First-principles data

## BaSr2LaPt (P4/mmm)
DFT-r2SCAN results
450 nm reflectance: 44 %
550 nm reflectance: 53 %
633 nm reflectance: 51 %
650 nm reflectance: 52 %